rev-vdW-DF2 gives the reaction MoO(acac)2* → MoO(acac)* + acac* on Mo(321) (acac: acetylacetonate) a Mo-O distance in the transition state (breaking bond) of 3.82 Å, a magnitude of the transition state's imaginary frequency (rigid slab) of 74 cm-1, a net Bader charge on the adsorbate in the transition state of -3.73 e and a zero-point correction to the forward barrier of -0.06 eV.